DFT results

We ran HSE06 on monoclinic ordered Co3Al2.5Ga1.5 (Pm) (Pm order with 42% unlike pairs) (remark: doubtful: it includes the strain energy of another functional's geometry) and found that its ΔE relative to the Pm ordered structure (75% unlike pairs) is 3.725 meV atom⁻¹.